According to r2SCAN, with independent particles, tetragonal ScTiO (space group #129) has a thin-film extinction coefficient (k) at λ = 193 nm of 1.25 and a n_film(193 nm) of 1.38. At the r2SCAN with the gap of HSE06, with independent particles level, Rb3GdBr6 (space group C2) shows a thin-film extinction coefficient (k) at λ = 193 nm of 0.01 and a n_film(193 nm) of 1.86. According to r2SCAN, with independent particles, monoclinic Y₂CoSi₂ (space group #12) has a thin-film extinction coefficient (k) at λ = 193 nm of 2.05, a n_film(193 nm) of 1.85 and an absorber thickness for OD = 3 at λ = 193 nm of 52 nm. According to r2SCAN+rVV10 with the gap of HSE06, with independent particles, BiSeCl (space group Pnma) has a thin-film extinction coefficient (k) at λ = 193 nm of 2.32 and a n_film(193 nm) of 1.03. According to r2SCAN, with independent particles, orthorhombic NdGeH (space group #63) has a thin-film extinction coefficient (k) at λ = 193 nm of 2.07 and a n_film(193 nm) of 1.50. According to r2SCAN, with independent particles, hexagonal CaAuBi (space group #186) has a thin-film extinction coefficient (k) at λ = 193 nm of 1.95, a n_film(193 nm) of 1.45 and an absorber thickness for OD = 3 at λ = 193 nm of 56 nm. At the r2SCAN, with independent particles level, cubic Nb₂MoRu (space group #225) shows a thin-film extinction coefficient (k) at λ = 193 nm of 3.09, a n_film(193 nm) of 0.97 and an absorber thickness for OD = 3 at λ = 193 nm of 36 nm. According to r2SCAN, with independent particles, cubic RhCd₂Pb (space group #225) has a thin-film extinction coefficient (k) at λ = 193 nm of 2.02 and a n_film(193 nm) of 0.66. According to r2SCAN, with independent particles, monoclinic Ti₂Nb₅Mo₄ (space group #12) has a thin-film extinction coefficient (k) at λ = 193 nm of 2.92, a n_film(193 nm) of 0.90 and an absorber thickness for OD = 3 at λ = 193 nm of 38 nm. At the r2SCAN, with independent particles level, orthorhombic Th₃Co₂Sn₇ (space group #65) shows a thin-film extinction coefficient (k) at λ = 193 nm of 2.62 and a n_film(193 nm) of 1.31. At the r2SCAN, with independent particles level, hexagonal MoRu₇ (space group #187) shows a thin-film extinction coefficient (k) at λ = 193 nm of 2.84, a n_film(193 nm) of 0.78 and an absorber thickness for OD = 3 at λ = 193 nm of 39 nm. At the r2SCAN with the gap of HSE06, with independent particles level, triclinic Mg₃Ga₄O₉ (space group #2) shows a thin-film extinction coefficient (k) at λ = 193 nm of 0.29 and a n_film(193 nm) of 1.92. According to r2SCAN, with independent particles, monoclinic Y₃NiSn₃ (space group #12) has a thin-film extinction coefficient (k) at λ = 193 nm of 2.28 and a n_film(193 nm) of 1.37. At the r2SCAN, with independent particles level, ScCo (space group Pm-3m) shows a thin-film extinction coefficient (k) at λ = 193 nm of 2.00 and a n_film(193 nm) of 0.86. At the r2SCAN, with independent particles level, orthorhombic MnFe₅Co₆ (space group #71) shows a thin-film extinction coefficient (k) at λ = 193 nm of 1.62, a n_film(193 nm) of 1.08 and an absorber thickness for OD = 3 at λ = 193 nm of 69 nm. At the r2SCAN, with independent particles level, CsCl-type ScPt shows a thin-film extinction coefficient (k) at λ = 193 nm of 2.70, a n_film(193 nm) of 1.60 and an absorber thickness for OD = 3 at λ = 193 nm of 40 nm.